DFT results

Task: estimate the r2SCAN meta-GGA result for the In_Cu–Pd_Cu defect pair in Cu (Fm3̄m, #225) (2.63 Å pair in a 108-site cell, parent sites 2.53 Å apart, 4 host atoms common to both first shells).
Answer: shortest Pd-Cu distance 2.53 Å and displacement of Pd off the lattice site 0.06 Å

Task: estimate the ωB97X-D3(BJ) result for gaseous Co(CO)2(NO)(N2)⁺ (doublet, cation of: dicarbonyl(dinitrogen)(nitrosyl)cobalt).
Answer: largest C-Co-N angle 113 degrees and N-Co-N angle 136 degrees

Task: estimate the HSE06 hybrid DFT result for Re substituting for Mo adjacent to V_Se in free-standing monolayer 2H-MoSe₂ (remark: not checked against measurements).
Answer: binding energy (positive if they attract) (between neutral defects) 0.80 eV

Q: What does rev-vdW-DF2//r2SCAN+rVV10 give for HfCl4 adsorbed on a full inhibitor layer of butanethiol (bound by BuSH → C4H9* + S* + ½ H2; 2.7 per nm²) on clean (110) surface of tungsten (1.48 nm² supercell) (remark: not checked against measurements)?
A: The molecular adsorption energy (negative if bound) is -0.52 eV.

Task: estimate the PBE0-D3(BJ)/SMD//B3LYP-D4 result for Sc-O bond breaking by HF(aq) in Sc₂O₃ modeled as a Sc(OH)₂(H₂O)-OSc(OH)₂(H₂O) cluster (microsolvated by 3 extra waters, 1 mol/L etchant, metal binds the entering ligand first) (remark: this method missed its lab check; includes the metal's uptake of water; the metal may hold too few waters; forms with a further bridge, which can be much lower, were left out).
Answer: Gibbs energy of the reactant complex relative to the separated reactants (25 °C) -64.7 kJ/mol, Gibbs energy of the first transition state relative to the separated reactants (Sc-F forms, 25 °C) -31.4 kJ/mol, Gibbs energy of the first intermediate relative to the separated reactants (with the bond whole and a new group other than water on the metal, 25 °C) -100.3 kJ/mol, Gibbs energy of the second transition state relative to the separated reactants (2 H transfers, 25 °C) -63.8 kJ/mol, Gibbs energy of the second intermediate relative to the separated reactants (with the bond whole and a new group other than water on the metal, 25 °C) -63.7 kJ/mol and Gibbs energy of the third transition state relative to the separated reactants (Sc-O breaks, 25 °C) -52.0 kJ/mol

Task: estimate the RPBE on rescaled rev-vdW-DF2 geometries result for Ti in place of one Ir atom 3.5 Å below the Si-terminated IrSi(011) surface (axes b < a < c) (remark: the same calculation in rev-vdW-DF2 missed its lab check on pure metals).
Answer: substitution energy (Ti taken from solid Ti, Ir returned to solid Ir) -0.03 eV

Task: estimate the rev-vdW-DF2 result for Pd in place of one Al atom 4.2 Å below the Al/Ni-terminated NiAl(110) surface (remark: this method missed its lab check on pure metals).
Answer: substitution energy (Pd taken from solid Pd, Al returned to solid Al) 0.79 eV

Q: What does r2SCAN meta-GGA give for an O atom (bonded to 3 In and 1 Zn; 2.97 Å from the defect) at an O vacancy holding one H (charge -1; as H on metal; the missing O was bonded to 2 In and 2 Zn; nearest metals Ga at 1.6 Å, In at 1.6 Å, Zn at 2.1 Å, Ga at 3.2 Å and Zn at 3.4 Å) in amorphous mixed oxide of indium, gallium and zinc in the atomic proportions 3:1:1 (remark: such values missed their lab check; a learned potential made the glass; it may ionize in a larger cell; metals trap two of the electrons, and in HSE06 such forms are almost never as stable as charge +1)?
A: The quadrupole coupling C_Q of ¹⁷O is 2.84 MHz and the field-gradient asymmetry η is 0.14.